formula & space group & system & theory & remark & result \\
\hline
Ba3ZrTi2O9 & P4mm & +2.25% biaxial strain in the (001) plane & GGA-PBEsol & - & strain energy 11.83 meV atom⁻¹; mean biaxial stress (tension positive) 6.681 GPa \\
orthorhombic perovskite strontium zirconate & Pnma, no. 62 & +1.5% strain applied along the [010] axis & rigid-ion Morse (force field) & - & strain energy 2.600 meV atom⁻¹; uniaxial normal stress (compression negative) 3.895 GPa \\
Ga$_3$Al$_2$Sb$_5$ & R3m, no. 160 & +4.5% (0001) biaxial strain & PET-MAD-S 1.6 (machine-learned potential) & - & strain energy 37.78 meV atom⁻¹; mean biaxial stress (tension positive) 4.423 GPa \\
hexagonal diamond silicon & - & (0001) plane strained biaxially by +3.6%, remaining dimensions unchanged & GGA-PBEsol & - & strain energy 35.59 meV atom⁻¹; mean biaxial stress (tension positive) 7.377 GPa \\
tantalum diselenide & - & two-dimensional crystal, both in-plane lattice constants changed by +1% & PET-OMat-S (machine-learned potential) & - & strain energy 3.040 meV atom⁻¹; mean in-plane 2D stress (positive = tensile) 1.304 N/m \\
perovskite-type rubidium niobate & Amm2, no. 38 & -3% (001) biaxial strain & PET-OMat-S (machine-learned potential) & - & strain energy 21.52 meV atom⁻¹; mean biaxial stress (tension positive) -8.089 GPa \\
α-LiH2N & I-4 & -1.5% biaxial strain in the (110) plane & PET-MAD-S 1.6 (machine-learned potential) & - & strain energy 0.761 meV atom⁻¹; mean biaxial stress (tension positive) -1.051 GPa \\
spinel CdIn2O4 & Fd-3m & +1.5% biaxial strain in the (001) plane, other dimensions held & PET-MAD-S 1.6 (machine-learned potential) & - & strain energy 5.500 meV atom⁻¹; mean biaxial stress (tension positive) 4.218 GPa \\
TiSiO4 & Cmmm & -0.75% biaxial strain in the (010) plane & rigid-ion Morse (force field) & - & strain energy 2.218 meV atom⁻¹; mean biaxial stress (tension positive) -5.119 GPa \\
sodium orthoantimonate & P$\bar{4}$3n, no. 218 & (111) plane strained biaxially by +2%, remaining dimensions unchanged & PET-OMat-S (machine-learned potential) & - & strain energy 3.549 meV atom⁻¹; mean biaxial stress (tension positive) 1.704 GPa \\
Au$_4$In$_7$Bi & Amm2, no. 38 & +0.8% (100) biaxial strain & GGA-PBE & doubtful & strain energy 0.721 meV atom⁻¹ \\
Mn$_2$SeTe & P2/m, no. 10 & +3% strain along the [001] axis, no transverse cell relaxation & PET-OMat-S (machine-learned potential) & - & strain energy 4.938 meV atom⁻¹; uniaxial normal stress (compression negative) 2.244 GPa \\
Li$_2$NiAlO$_4$ & C2/m, no. 12 & +3% (001) biaxial strain & PET-OMat-S (machine-learned potential) & - & strain energy 10.98 meV atom⁻¹; mean biaxial stress (tension positive) 6.450 GPa \\
Cd$_3$Zn$_3$Se$_2$Te$_4$ & P3m1, no. 156 & +2% strain applied along the [1$\bar{1}$00] axis & Stillinger-Weber (force field) & - & strain energy 2.198 meV atom⁻¹; uniaxial normal stress (compression negative) 1.245 GPa \\
PtNi3SiGe3 & Pm & -2% biaxial strain in the (001) plane & MACE-MPA-0 (machine-learned potential) & - & strain energy 7.251 meV atom⁻¹; mean biaxial stress (tension positive) -4.180 GPa \\
B1 cesium bromide & - & -1.5% (001) biaxial strain & MACE-MPA-0 (machine-learned potential) & - & strain energy 1.870 meV atom⁻¹; mean biaxial stress (tension positive) -0.429 GPa \\
Ga3Al3N3As2P & P31m & -1.2% biaxial strain in the (0001) plane & PET-OMat-S (machine-learned potential) & - & strain energy 2.508 meV atom⁻¹; mean biaxial stress (tension positive) -1.980 GPa \\
titanium dioxide-II & - & +1.6% strain along the [001] axis, no transverse cell relaxation & GFN1-xTB (tight binding) & - & strain energy 2.088 meV atom⁻¹; uniaxial normal stress (compression negative) 4.437 GPa \\
PdNi & P$\bar{6}$m2, no. 187 & -1.5% (10$\bar{1}$0) biaxial strain & CHGNet 0.3.0 (machine-learned potential) & - & strain energy 4.384 meV atom⁻¹; mean biaxial stress (tension positive) -3.485 GPa \\
fcc Ca & Fm-3m & -3% uniaxial strain along [001], other dimensions held & SevenNet-0 (machine-learned potential) & - & strain energy 2.674 meV atom⁻¹; uniaxial normal stress (compression negative) -0.689 GPa \\
RbAlO2 & Pna21 & -3% biaxial strain in the (001) plane & GGA-PBE & - & strain energy 12.17 meV atom⁻¹; mean biaxial stress (tension positive) -4.321 GPa \\
MgZn$_7$S$_6$Se$_2$ & P3m1, no. 156 & +3% (0001) biaxial strain & PET-OMat-S (machine-learned potential) & - & strain energy 14.72 meV atom⁻¹; mean biaxial stress (tension positive) 3.523 GPa \\
Pt$_8$GeSi$_7$ & Pm, no. 6 & under +3% shear between [100] and [001] & MACE-MPA-0 (machine-learned potential) & - & strain energy 4.048 meV atom⁻¹; shear stress 2.797 GPa \\
BST50 & Pm, no. 6 & +1.6% (100) biaxial strain & GGA-PBEsol & - & strain energy 3.893 meV atom⁻¹; mean biaxial stress (tension positive) 3.396 GPa \\